DFT results

bare (110) face of tungsten, reaction SiH3(NiPr2) → SiH2(NiPr2)* + H* (SiH3(NiPr2) = (diisopropylamino)silane) at a full inhibitor layer of (dimethylamino)trimethylsilane (bound by SiMe3(NMe2) → SiC5H14N* + ½ H2; 2.0 per nm²), supercell area of 1.48 nm² by r2SCAN+rVV10 (remark: an unconfirmed saddle; the inhibitors move aside, over an unknown barrier) → dTS(Si–H), reacting atoms 2.15 angstrom, dTS(Si–W), reacting atoms 2.42 angstrom, dTS(H–W), reacting atoms 2.23 angstrom